DFT results

| Compound | Space group | System | Method | Mean Fermi velocity [10⁵ m/s] |
|---|---|---|---|---|
| CoAgZn2 | P4/mmm | (001) plane strained biaxially by +1%, remaining dimensions unchanged | PW91 | 4.751 |
| TiCo2Be | Fm-3m | - | LDA | 3.286 |